Simulation summary

| formula | space group | case | theory | remark | result |
|---|---|---|---|---|---|
| Ga$_{4}$NPAs$_{2}$ | P$\bar{4}$m2 | Ge$_\text{As}$ defect, 1/8 substitution | PBEsol | - | theoretical HOMO-LUMO gap 0.000 eV |
| MgAl$_{2}$Se$_{4}$ (magnesium aluminum selenide) | I$\bar{4}$ | As$_\text{Se}$ defect, 1/20 substitution | HSE06 | - | theoretical HOMO-LUMO gap 1.874 eV; net magnetic moment of the simulation cell (spin only) 1 μ_B; highest spin magnetic moment among all atomic sites 0.427 μ_B |
| InGa7Sb8 | Pmm2 | Ge substituting for Ga (site 1 of 5), 1 in 14 | HSE06 | - | theoretical HOMO-LUMO gap 0.000 eV |
| ordered Hg$_{0.25}$Zn$_{0.75}$S$_{0.75}$Te$_{0.25}$ | P3m1 | Se$_\text{S}$ defect (next to 3 Hg and 1 Zn), 1/12 substitution | GAM | - | theoretical HOMO-LUMO gap 0.069 eV |
| MgO2 | Pa-3 | Te substituting for Mg, 1 in 16 | DD-RSH-CAM | - | theoretical HOMO-LUMO gap 2.340 eV; net magnetic moment of the simulation cell (spin only) 2 μ_B; highest spin magnetic moment among all atomic sites 0.373 μ_B |
| 4H-SiC | - | Na$_\text{Si}$ defect (site 2 of 2), 1/16 substitution | PBE0 | - | theoretical HOMO-LUMO gap 0.000 eV |
| C54 RuAl$_{2}$ | - | Se$_\text{Ru}$ defect, 1/8 substitution | PBEsol | - | theoretical HOMO-LUMO gap 0.000 eV |
| AgBC$_{4}$N$_{4}$ | P$\bar{4}$3m | Zr$_\text{Ag}$ defect, 1/4 substitution | HSE06 | doubtful: the run may have ended in a false, metastable or unconverged electronic or spin state | theoretical HOMO-LUMO gap 0.354 eV |